First-principles data

r²SCAN+U predicts that La5NiRe3O16 (P-1) has a compression modulus of 154 GPa.

r²SCAN predicts that Al<sub>6</sub>ScTi (P4/mmm) has a compression modulus of 104 GPa.

r²SCAN gives O<sub>20</sub>Sn<sub>9</sub>Ti (C2/m) a compression modulus of 210 GPa.

r²SCAN gives Al<sub>3</sub>MnRu<sub>4</sub> (P4/mmm) a compression modulus of 221 GPa.